Computed values

We ran DD-RSH-CAM on bismuth at the zinc position (Bi_Zn) in cubic Zn₄SeS₃ (No. 215) (chemically ordered alloy) and found that its nearest-neighbour Bi–S distance, charge state +2 is 2.58 angstrom, its bismuth displacement from the lattice site in the +2 charge state is 0.01 angstrom, its nearest-neighbour Bi–Se distance, charge state +1 is 2.66 angstrom, its bismuth displacement from the lattice site in the +1 charge state is 0.15 angstrom, its nearest-neighbour Bi–S distance, charge state 0 is 2.66 angstrom and its bismuth displacement from the lattice site in the 0 charge state is 0.64 angstrom. We ran DD-RSH-CAM on bismuth at the antimony position (Bi_Sb) in stibnite (antimony(III) sulfide) (Wyckoff position 4c, coordinated by 6 S at an average distance of 2.84 Å) (remark: this charge state isn't settled) and found that its nearest-neighbour Bi–S distance, charge state +2 is 2.63 angstrom, its bismuth displacement from the lattice site in the +2 charge state is 0.51 angstrom, its nearest-neighbour Bi–S distance, charge state -2 is 2.63 angstrom and its bismuth displacement from the lattice site in the -2 charge state is 0.23 angstrom.